Computed values

r2SCAN on r2SCAN+rVV10 geometries gives intact adsorbed PH3 on amorphous HfO$_2$ with 6.7 F atoms/nm² (θ = 0.84 nm⁻²) (remark: one small patch, and a learned potential made the glass; the surface is metastable, as it has a lower form; a bond of the surface opens) a ΔVL on adsorption with respect to the adsorbate-free substrate of -0.57 eV.